Simulation summary

an N dangling bond (backed by three Al) with O in place of the N near the interface of Al2O3 on Al0.25Ga0.75N(0001), 1.3 Å into the Al0.25Ga0.75N from interface 2, the N face, (000-1), of Al0.25Ga0.75N against Al2O3 by hybrid DFT (HSE06) (remark: one site in one model; shallow levels aren't counted) => charge state with minimum formation energy at the Al₀.₂₅Ga₀.₇₅N VBM 1 e, favored charge state under n-type-limit conditions, E_F = E_C of Al₀.₂₅Ga₀.₇₅N 0.00 e
H_i at the Si₃N₄/Al₀.₂₅Ga₀.₇₅N interface for both polarities of Al₀.₂₅Ga₀.₇₅N, 1.2 Å into the Al0.25Ga0.75N from interface 1, the metal face, (0001), of Al0.25Ga0.75N against Si3N4, bonded to 1 N at charge +1, bonded to 2 Al + 1 Ga at charge -1 by HISS (remark: one site in one model; shallow levels aren't counted; its depth differs with its charge) => charge state with minimum formation energy at the Al₀.₂₅Ga₀.₇₅N VBM 1 e, favored charge state under n-type-limit conditions, E_F = E_C of Al₀.₂₅Ga₀.₇₅N -1 e